V2MnPd9 (space group P4/mmm) by r²SCAN → elastic shear modulus 69.2 GPa, Young's modulus of elasticity 183 GPa, Poisson's coefficient ν 0.32, mass per unit volume 10.5 g/cm3, bulk modulus 174 GPa, Ranganathan–Ostoja-Starzewski anisotropy index 1.2
monoclinic lanthanum cobalt manganite by r2SCAN+U → elastic shear modulus 77.1 GPa, Young's modulus of elasticity 200 GPa, Poisson's coefficient ν 0.30, mass per unit volume 6.84 g/cm3, bulk modulus 164 GPa, Ranganathan–Ostoja-Starzewski anisotropy index 0.07
Ru2InP (space group No. 59) by r²SCAN → elastic shear modulus 73.3 GPa, Young's modulus of elasticity 192 GPa, Poisson's coefficient ν 0.31, mass per unit volume 9.07 g/cm3, bulk modulus 167 GPa, Ranganathan–Ostoja-Starzewski anisotropy index 0.51
Hf4InGeC2 (space group No. 187) by r²SCAN → elastic shear modulus 103 GPa, Young's modulus of elasticity 251 GPa, Poisson's coefficient ν 0.22, mass per unit volume 11.5 g/cm3, bulk modulus 150 GPa, Ranganathan–Ostoja-Starzewski anisotropy index 0.00
sodium dipotassium citrate (C6H5K2NaO7) (space group No. 2) by r2SCAN+rVV10 → elastic shear modulus 14.3 GPa, Young's modulus of elasticity 37.2 GPa, Poisson's coefficient ν 0.30, mass per unit volume 2.13 g/cm3, bulk modulus 28.4 GPa, Ranganathan–Ostoja-Starzewski anisotropy index 1.2
Sc2Pd3Zn4 (space group No. 12) by r²SCAN → elastic shear modulus 40.8 GPa, Young's modulus of elasticity 110 GPa, Poisson's coefficient ν 0.35, mass per unit volume 7.96 g/cm3, bulk modulus 119 GPa, Ranganathan–Ostoja-Starzewski anisotropy index 1.9
Nb5Ir4Zn (space group No. 123) by r²SCAN → elastic shear modulus 99.1 GPa, Young's modulus of elasticity 261 GPa, Poisson's coefficient ν 0.32, mass per unit volume 13.6 g/cm3, bulk modulus 235 GPa, Ranganathan–Ostoja-Starzewski anisotropy index 0.87
C8H8BF2LiN2O4 (space group No. 11) by r2SCAN+rVV10 → elastic shear modulus 7.1 GPa, Young's modulus of elasticity 18.6 GPa, Poisson's coefficient ν 0.31, mass per unit volume 1.61 g/cm3, bulk modulus 16.1 GPa, Ranganathan–Ostoja-Starzewski anisotropy index 1.7
MgNb2Co2 (space group No. 127) by r²SCAN → elastic shear modulus 69.8 GPa, Young's modulus of elasticity 181 GPa, Poisson's coefficient ν 0.29, mass per unit volume 7.17 g/cm3, bulk modulus 147 GPa, Ranganathan–Ostoja-Starzewski anisotropy index 0.27
Y5Ir (space group No. 12) by r²SCAN → elastic shear modulus 29.8 GPa, Young's modulus of elasticity 74.2 GPa, Poisson's coefficient ν 0.25, mass per unit volume 6.05 g/cm3, bulk modulus 47.3 GPa, Ranganathan–Ostoja-Starzewski anisotropy index 0.37
BaSrSiS4 (space group No. 11) by r2SCAN+rVV10 → elastic shear modulus 18.5 GPa, Young's modulus of elasticity 47.8 GPa, Poisson's coefficient ν 0.29, mass per unit volume 3.55 g/cm3, bulk modulus 36.9 GPa, Ranganathan–Ostoja-Starzewski anisotropy index 2.5
BaRu2Ga3 (space group No. 63) by r²SCAN → elastic shear modulus 32.9 GPa, Young's modulus of elasticity 88.7 GPa, Poisson's coefficient ν 0.35, mass per unit volume 7.72 g/cm3, bulk modulus 93.3 GPa, Ranganathan–Ostoja-Starzewski anisotropy index 2.2